Q: What does PET-OMAD-S+D3(BJ) (machine-learned potential) give for GaAl4Sb5 in R3m?
A: The cell volume per atom is 28 Å3/atom.

Task: estimate the PBEsol result for Sc4Si3 in I-43d, No. 220.
Answer: cell volume per atom 19 Å3/atom